DFT results

r²SCAN on HSE06 geometries gives Ag on Zn's site next to Si on Zn's site in wurtzite ZnO in P63mc (charge +2, spin 1/2, about C1 symmetry, nucleus: Si with 4 O at 1.63 to 1.67 Å, part of the defect, 3.59 Å from the atom with the most spin) a local spin population from Voronoi analysis of 0.000 electrons.